First-principles data

A dilute Pd impurity in HfGe (Pnma, no. 62) was studied in r²SCAN, where its solution energy of Pd equals -0.10 eV, its enthalpy of dissolution per Pd atom at saturation equals 1.08 eV, its Pd-induced volume change per dopant atom equals 2.9 Å^3 and its Pd–vacancy binding energy equals 0.20 eV.
Within r²SCAN, NiIrWO6 (Cmm2, no. 35) is found to have a heat of formation of -1.55 eV/atom.
LiMgSbO4 (P4122, no. 91) was studied in r²SCAN, where its heat of formation equals -2.17 eV/atom.
Within r²SCAN, TlCu3Te3 (Cmcm, no. 63) is found to have a volume of 27.0 A^3/atom.
Within r2SCANh, NaCu15Zn8Sn8S32 (P-4, no. 81) is found to have a volume of 20.1 A^3/atom.
Within r²SCAN, a hydrogen interstitial in Sm5Pt2Pb (I4/mcm, no. 140) (remark: 4f moments left out) is found to have a binding energy E_b of one inserted H atom of 1.12 eV, a V(host + one H atom) − V(host) of 1.4 Å^3 and a change in total magnetic moment of the cell on adding one H atom of -1.1 μ_B.
Within GW (G0W0@HSE06), Ag2BeSnTe4 (I-42m) (start: HSE06) is found to have a computed band gap of 0.48 eV.
Within r²SCAN, Li2CaMg4Al2N6(001) surface (P-1, no. 2) is found to have a surface energy γ of 1.17 J/m2.
spinel mercury indium sulfide was studied in NEVPT2, where its Co²⁺ ⁴A_2 → ⁴T_1(F) transition energy equals 0.69 eV and its Co²⁺ ⁴A_2 → ⁴T_1(P) transition energy equals 2.30 eV.
La2YMgSiN5 (P-1, no. 2) was studied in HSE, where its computed band gap equals 1.16 eV.
Bi2AuTe4(0001) surface (R-3m, no. 166) was studied in r2SCAN+rVV10, where its surface energy γ equals 0.19 J/m2.
K2Ni9In7Sb4 (R-3m, no. 166) was studied in r2SCAN+rVV10, where its bulk elastic modulus equals 59 GPa.
Within r²SCAN, AgPdF4 (C2/m, no. 12) is found to have a maximum on-site magnetic moment of 0.63 μ_B, a μ_0M_s of 0.00 T and an energy of the lowest non-ferromagnetic order relative to the ferromagnetic state of -18 meV per magnetic atom.
W2Be (I4/mcm) was studied in r²SCAN, where its ρ_calc equals 16.00 g/cc, its energy of cohesion equals 6.68 eV/atom and its DOS at E_F equals 0.305 per eV per atom.
Within evGW0, pyrochlore yttrium pyrogermanate (Fd-3m, no. 227) is found to have a computed band gap of 6.10 eV.
Within r²SCAN, CoIr14Ga15Al (R3m, no. 160) (remark: the magnetic order is undecided) is found to have a maximum on-site magnetic moment of 0.52 μ_B, a μ_0M_s of 0.00 T, an abs((N_↑ − N_↓)/(N_↑ + N_↓)) at E_F of 0.00 % and an energy of the lowest non-ferromagnetic order relative to the ferromagnetic state of -2 meV per magnetic atom.
Within GGA-PBEsol, La6NbO12 (R-3, no. 148) is found to have a volume of 15.7 A^3/atom.
The (0001) surface of BeF2 (R-3m) was studied in r2SCAN+rVV10, where its ionization energy equals 10.47 eV.
Within r2SCAN+rVV10, Tl(IO3)(SeO4) (P-1, no. 2) is found to have a volume of 14.6 A^3/atom.
Ga23Si2As12P11(11-20) surface (P3m1, no. 156) was studied in r²SCAN, where its surface energy γ equals 0.80 J/m2.
Within GGA-PBEsol, the (110) surface of RbNi2P4 (I4/mmm) (no spin) is found to have a surface energy γ of 0.59 J/m2.
A neutral In vacancy in SmAg2In (Fm-3m) was studied in r²SCAN (remark: 4f moments left out), where its vacancy-induced change in total magnetic moment equals 0.00 μ_B.
Within r²SCAN, the (0001) surface of Y5Ru3 (P63/mcm) is found to have an E_ad (intact CH4, r2SCAN) of -0.20 eV.
Within GGA-PBEsol, YScSn (I4/mmm) is found to have a volume of 25.6 A^3/atom.
Ba2OTe (P4/nmm, no. 129) was studied in r²SCAN, where its ρ_calc equals 5.37 g/cc, its decomposition energy (negative if stable) equals -46 meV atom⁻¹ and its energy of cohesion equals 4.78 eV/atom.
The (001) surface of SrCaSiO4 (Pnma) was studied in r²SCAN, where its surface energy γ equals 0.87 J/m2.
Sr3AsI3 (I4132, no. 214) was studied in r²SCAN, where its volume equals 40.2 A^3/atom.
NaLiCd2Al2F12 (P321) was studied in r2SCAN+rVV10, where its magnetization M equals 0.00 μB per atom.
NaLa6O9 (R-3m, no. 166) was studied in r²SCAN, where its heat of formation equals -3.38 eV/atom.
anti-CdI2-type dititanium oxide was studied in r²SCAN, where its G equals 121 GPa and its E-modulus equals 302 GPa.
Within r²SCAN, Hf8O13Se3 (P1, no. 1) is found to have a G of 75 GPa and an E-modulus of 190 GPa.
The (0001) surface of Ca4MgTe5 (R-3m) was studied in r2SCAN+rVV10, where its surface energy γ equals 0.64 J/m2.